Computed values

the half-reaction [Sn(C2O4)(OH)3(H2O)]⁻(aq) + 2 H⁺(aq) + 2 e⁻ → [Sn(C2O4)(OH)]⁻(aq) + 3 H2O (ligand, in any protonation state: oxalate) was studied in PBE0-D3(BJ)/SMD//B3LYP-D4 with no outer waters (remark: the same calculation in ωB97M-V/SMD missed its lab check; the method's mean absolute error on like measurements is 0.38 V), where its standard reduction potential E° versus the standard hydrogen electrode equals 0.37 V. Within PBE0-D3(BJ)/SMD//B3LYP-D4 with no outer waters and a literature proton hydration energy, the half-reaction [CuF2(H2O)4]⁺(aq) + e⁻ → [CuF2(H2O)4](aq) (remark: the same calculation in ωB97M-V/SMD missed its lab check; the method's mean absolute error on like measurements is 0.38 V) is found to have a standard reduction potential E° versus the standard hydrogen electrode of 2.66 V. Within r²SCAN-D4/SMD//B3LYP-D4 with no outer waters, the aqueous half-reaction [TiOCl2(OH)(H2O)2]⁻ + H⁺ + e⁻ ⇌ [TiCl2(OH)2(H2O)2]⁻ (remark: the same calculation in ωB97M-V/SMD missed its lab check; the method's mean absolute error on like measurements is 0.26 V) is found to have a standard reduction potential E° versus the standard hydrogen electrode of -0.70 V. Within ωB97M-V/SMD//B3LYP-D4 with no outer waters, the aqueous half-reaction [TeOF3(OH)2]⁻ + 2 H⁺ + 2 e⁻ ⇌ [TeF3(OH)2]⁻ + H2O (remark: this method missed its lab check; the method's mean absolute error on like measurements is 0.49 V) is found to have a standard reduction potential E° versus the standard hydrogen electrode of 1.18 V. Within r²SCAN-D4/SMD//B3LYP-D4 with 12 explicit outer waters, the aqueous half-reaction [As(C6H4O2)(OH)4]⁻ + 2 e⁻ ⇌ [AsO2(C6H4O2)]³⁻ + 2 H2O (ligand, in any protonation state: catecholate) (remark: the method's mean absolute error on like measurements is 0.30 V) is found to have a standard reduction potential E° versus the standard hydrogen electrode of -0.38 V. Within ωB97M-V/SMD//B3LYP-D4 with no outer waters and a literature proton hydration energy, the aqueous half-reaction [VCl5(H2O)] + e⁻ ⇌ [VCl5(H2O)]⁻ (remark: this method missed its lab check; the method's mean absolute error on like measurements is 0.49 V) is found to have a standard reduction potential E° versus the standard hydrogen electrode of 2.89 V.